First-principles data

[PBEsol ΔSCF on r2SCAN+rVV10 geometries] bare (110)-oriented tantalum surface, surface Ta atom (bonded to 10 Ta, and to O of the adsorbate; 0.1 Å above the adsorbate-free surface's top heavy atom; one of 2 alike) beside reacted OH (split into O (on Ta) and H (on Ta)), surface concentration Γ = 0.81 nm⁻² (remark: other products may be lower): Ta 4f7/2 core-level binding energy (CLBE, Fermi-level reference, aligned to one measured peak) = 22.23 eV, binding energy offset of the tantalum 4f7/2 photoemission peak from the substrate's own peak = 0.66 eV